Computed values

When the reaction O-H* + AlMe2(OiPr) → O-AlMe2* + iPrOH (AlMe2(OiPr) = isopropoxodimethylaluminium) at a full inhibitor layer of (dimethylamino)trimethylsilane (bound by SiMe3(NMe2) + H* → SiC3H9* + C2H7N; 2.8 per nm²), less one molecule per cell, on OH-terminated amorphous SiO2 (4.1 OH nm⁻²) (1.45 nm² surface unit cell, gas-phase pressure of 10 Pa) is calculated with transition-state theory on rev-vdW-DF2//r2SCAN+rVV10 (remark: not checked against measurements; one patch of a glass that a learned potential made; the slab has a lower form; with estimated vibrations), the Arrhenius activation energy for product desorption into the gas phase at 250 °C is 0.48 eV and the log10 of the desorption rate constant of the gaseous product in s⁻¹ at 250 °C is 12.4.
When the reaction O-H* + SiH3Cl → O-SiH3* + HCl on OH-terminated amorphous Al2O3 (7.2 OH nm⁻²) (1.11 nm² surface unit cell, gas-phase pressure of 10 Pa) is calculated with transition-state theory on rev-vdW-DF2//r2SCAN+rVV10 (remark: not checked against measurements; one patch of a glass that a learned potential made; other bonds change too; the slab has a lower form), the Arrhenius activation energy for product desorption into the gas phase at 250 °C is 0.15 eV and the log10 of the desorption rate constant of the gaseous product in s⁻¹ at 250 °C is 12.6.
We ran transition-state theory on ωB97M-V//r2SCAN+rVV10 on the reaction C2H3O2* + H2O → AcOH + OH* at a full inhibitor layer of acetic acid (bound by AcOH + NH2* → C2H3O2* + NH3; 4.3 per nm²) on amorphous Si3N4 with surface densities of 4.3 NH2 and 4.3 NH per nm² (1.16 nm² surface unit cell, gas-phase pressure of 10 Pa) (remark: r2SCAN+rVV10 missed its lab check on layers' densities and losses; its edge-sharing tetrahedra may be unusually reactive; one patch of a glass that a learned potential made; the slab has a lower form) and found that its Arrhenius activation energy for product desorption into the gas phase at 250 °C is 0.78 eV and its log10 of the desorption rate constant of the gaseous product in s⁻¹ at 250 °C is 10.1.
We ran transition-state theory on r2SCAN+rVV10 on the reaction F* + BuSH → SBu* + HF (BuSH = butanethiol) on amorphous HfO2 bearing 6.7 fluorine atoms per square nanometer (1.19 nm² surface unit cell, gas-phase pressure of 10 Pa) (remark: not checked against measurements; one patch of a glass that a learned potential made; other bonds change too; the slab has a lower form) and found that its Arrhenius activation energy for product desorption into the gas phase at 250 °C is 1.18 eV, its log10 A (s⁻¹) for desorption of the gaseous product at 250 °C is 16.2 and its log10 of the desorption rate constant of the gaseous product in s⁻¹ at 250 °C is 4.8.